Calculated properties

When RhFeZnO4 [Imma] is calculated with r2SCAN+U, the mh* along c is 2.4 mₑ, the effective hole mass parallel to a is 2.5 mₑ and the hole effective mass along b is 3.4 mₑ.

When 121Sb Mössbauer spectroscopy of YSbTe [P4/nmm] is calculated with r2SCAN+rVV10, the δIS (Sb, rel. to InSb) is -1.07 mm/s, the Sb Mössbauer quadrupole coupling constant e²qQ is 18.64 mm/s, the principal component of the electric field gradient at the antimony site is -42.5 ×10²¹ V/m² and the EFG asymmetry parameter η at the Sb site is 0.00.